* tetragonal scheelite lutetium niobate, lutetium vacancy defect (Vac_Lu): r2SCAN with HSE06 band edges (remark: further charges may be stable) trap level Et − Ev (2+/+) 1.16 eV, trap depth Ec − Et (2+/+) 4.19 eV, trap level Et − Ev (+/0) 1.18 eV, trap depth Ec − Et (+/0) 4.17 eV, trap level Et − Ev (0/-) 1.20 eV, trap depth Ec − Et (0/-) 4.16 eV
* ilmenite-type magnesium metagermanate (R-3, no. 148), iron on the magnesium site (Fe_Mg): r2SCAN with HSE06 band edges trap level Et − Ev (3+/2+) 0.90 eV
* Cu2ZnSnS4 (CZTS) (I-42m, no. 121), nickel on the tin site (Ni_Sn): HSE06 trap level Et − Ev (-/2-) 0.65 eV, trap depth Ec − Et (-/2-) 0.51 eV
* half-Heusler ScAuSn, tin vacancy defect (Vac_Sn): HSE06 trap level Et − Ev (+/0) 0.01 eV, trap depth Ec − Et (+/0) 0.29 eV